Computed values

Crystal; Space group; Functional; Result
LaMg2PtAu; #107; r2SCAN; "interband ε2 (0.5 eV) 97; interband ε2 (0.75 eV) 60; interband ε2 (1 eV) 32; interband ε2 (1.25 eV) 20; interband ε2 (1.5 eV) 13; interband ε2 (2 eV) 14"
Ta2NbIr; #225; r2SCAN; "interband ε2 (3 eV) 24; interband ε2 (5 eV) 14"
Zr4CuAs; #124; r2SCAN; "interband ε2 (0.5 eV) 70; interband ε2 (0.75 eV) 61; interband ε2 (1 eV) 44; interband ε2 (1.25 eV) 31; interband ε2 (1.5 eV) 25; interband ε2 (2 eV) 23"
Ca2IrGe2; #12; r2SCAN; "interband ε2 (0.5 eV) 20; interband ε2 (0.75 eV) 22; interband ε2 (1 eV) 17; interband ε2 (1.25 eV) 13; interband ε2 (1.5 eV) 12; interband ε2 (2 eV) 14"
Sc2Zn5Sn; #63; r2SCAN; "interband ε2 (0.5 eV) 53; interband ε2 (0.75 eV) 49; interband ε2 (1 eV) 45; interband ε2 (1.25 eV) 36; interband ε2 (1.5 eV) 33; interband ε2 (2 eV) 18"
CaRhAlSi2; #119; r2SCAN; "interband ε2 (3 eV) 13; interband ε2 (5 eV) 8.5"
MnFe3Co4; #123; r2SCAN; "interband ε2 (3 eV) 19; interband ε2 (5 eV) 5.4"
Ca2BN; #12; r2SCAN+rVV10; "interband ε2 (0.5 eV) 38; interband ε2 (0.75 eV) 16; interband ε2 (1 eV) 8.3; interband ε2 (1.25 eV) 11; interband ε2 (1.5 eV) 8.8; interband ε2 (2 eV) 6.5"